DFT results

Q: What does PET-OMat-S (machine-learned potential) give for Pb substituting for Nb in NbB2 (P-3m1) (1 in 18)?
A: The ΔE_sub is 7.84 eV.